Simulation summary

When triclinic Cr2 Li3 O5 (space group P-1) is calculated with hybrid DFT (HSE06), the calculated band gap is 1.98 eV. We ran hybrid DFT (HSE06) on cubic Au1 Ba2 Sb1 (space group Fm-3m) and found that its calculated band gap is 0.96 eV. We ran hybrid DFT (HSE06) on monoclinic Nb2 Np1 O8 (space group C2/m) and found that its calculated band gap is 3.64 eV. We ran r2SCAN+U on monoclinic Br6 Pu1 Rb2 Sr1 (space group P2_1/c) and found that its calculated band gap is 0.73 eV. When tetragonal Mn2 Pt9 W1 (space group P4/mmm) is calculated with DFT (r2SCAN), the calculated band gap is 0.00 eV. We ran hybrid DFT (HSE06) on triclinic C26H36N2O6P2 (space group P-1) and found that its calculated band gap is 5.56 eV. When Pd2AuIn2 (space group P4/mbm) is calculated with DFT (r2SCAN), the calculated band gap is 0.00 eV. We ran hybrid DFT (HSE06) on LiAuPo (space group F-43m) and found that its calculated band gap is 0.00 eV.